DFT results

clean, dimerized Si$_{0.5}$Ge$_{0.5}$(100) with p(2x2) dimer buckling, surface Ge atom (bonded to 2 Si and Ge, and to Zr of the adsorbate; 0.2 Å below the adsorbate-free surface's top heavy atom; one of 2 alike) beside intact adsorbed ZrCl4, surface concentration Γ = 0.82 nm⁻² by HSE06 ΔSCF on r2SCAN+rVV10 geometries (remark: its lab check passed, but had no case like this; one random arrangement of the alloy; a 3p hole stands in for the 3d one) → core-level Ge 3d5/2 binding energy (from the vacuum level of the adsorbate-free surface, calibrated to one measured line) 33.53 eV, core-level Ge 3d5/2 binding-energy shift (relative to the substrate's own line) -0.40 eV
clean Ge(100)-p(2×2) surface with asymmetric dimers, surface Ge atom (bonded to 3 Ge, and to Mg of the adsorbate; 0.3 Å below the adsorbate-free surface's top heavy atom) beside intact adsorbed MgCp2, surface concentration Γ = 0.78 nm⁻² by HSE06 ΔSCF on r2SCAN+rVV10 geometries (remark: its lab check passed, but had no case like this; partly dissociated, with a bond stretched by over 18%; a 3p hole stands in for the 3d one) → core-level Ge 3d5/2 binding energy (from the vacuum level of the adsorbate-free surface, calibrated to one measured line) 33.40 eV, core-level Ge 3d5/2 binding-energy shift (relative to the substrate's own line) -0.42 eV